Simulation summary

- Si–N bond cleavage by aqueous NH2O⁻ in the silicon nitride cluster model SiF3-N(SiH3)2, 3 additional explicit water molecules, 1 M etchant, associative mechanism: r2SCAN-D4/SMD//B3LYP-D4 (remark: this method missed its lab check; in ωB97M-V/SMD it lies below a neighboring minimum, so is no barrier from that side) free energy of the sixth transition state (Si-N bond breaking) relative to the isolated reactants at 25 °C -62.5 kJ mol⁻¹
- water attack facilitated by H2SO4(aq) on the SiN_x model cluster SiF3-NHSiH3 with rupture of the Si–N bond, 1 M pre-complexed etchant, +3 explicit H2O, associative route: PBE0-D3(BJ)/SMD//B3LYP-D4 (remark: this method missed its lab check; no saddle was found, so a constrained structure stands in for it) free energy of the sixth transition state (Si-N bond breaking) relative to the isolated reactants at 25 °C 18.6 kJ mol⁻¹